[r²SCAN] ZnCN2 in #166 (remark: without LO-TO splitting): highest zone-center phonon frequency = 2071 cm-1
[phonons alone in r2SCAN, at 300 K] LiTi3N4 in #65, spin-orbit: if heavy: phonon-limited resistivity at 300 K = 21.43 μΩ cm, mean free path of electrons at 300 K in r2SCAN, with any correction for spin-orbit coupling = 7.4 nm
[HSE] GaAl2As3 in #36: formation energy = -0.6 eV/atom
[Meep, on r2SCAN+rVV10 with the gap of HSE06] CoSiSe in P21/c: wire grid's extinction ratio at 365 nm = 49.3 dB, wire grid's transmittance at 365 nm = 53 %
[r²SCAN] Zr2NbBeB5 in #156: phonon-limited resistivity at 300 K = 9 μΩ cm
[r2SCAN+rVV10] BaGaP2N5 in #19: density = 4.91 g/cm³, energy above competing phases = 35 meV/atom, cohesive energy = 5.03 eV/atom
[Boltzmann equation in r2SCAN+rVV10] Sn5O6 in #14: share of the lattice thermal conductivity that is tunnelling between modes at 300 K by the Boltzmann equation in r2SCAN = 4.51 %, ratio of the best direction's lattice thermal conductivity to the worst's at 300 K by the Boltzmann equation in r2SCAN = 4.24, lattice thermal conductivity in r2SCAN with dispersion forces at 300 K in the worst direction = 1.51 W/(m K), mean width of the phonons, as a share of their frequency, in r2SCAN with dispersion forces at 300 K = 1.5 %, mean lattice thermal conductivity at 300 K by the Boltzmann equation in r2SCAN = 4.24 W/(m K)
[r²SCAN] Lu2Ta3N4 in #139: bulk modulus = 244 GPa